First-principles data

Calculations on a slab model of the antipolar orthorhombic Pbca HfO2 (211) surface (free-standing, 5 cation layers) (indices for (a, b, c) = (10.0, 5.2, 5.0) Å, substitutional NH on O sites, 4 per 89 Å² on each side) with r2SCAN+rVV10 (remark: not checked against measurements) yield a mean bond length of O bound to 2 cations (at the surface) of 1.99 Å, a mean Bader charge of O bound to 2 cations (at the surface) of -1.27 e, a mean bond length of O bound to 3 cations (at the surface) of 2.14 Å, a mean Bader charge of O bound to 3 cations (at the surface) of -1.34 e, a mean bond length of O bound to 4 cations (at the surface) of 2.17 Å and a mean Bader charge of O bound to 4 cations (at the surface) of -1.34 e.

Calculations on a slab model of the antipolar orthorhombic Pbca ZrO2 (201) surface (free-standing, 12 cation layers) (Miller indices referred to a 10.1 × 5.3 × 5.1 Å cell, clean surface) with r2SCAN+rVV10 (remark: not checked against measurements) yield a mean bond length of O bound to 2 cations (at the surface) of 2.06 Å, a mean Bader charge of O bound to 2 cations (at the surface) of -1.33 e, a mean bond length of O bound to 3 cations (at the surface) of 2.14 Å and a mean Bader charge of O bound to 3 cations (at the surface) of -1.31 e.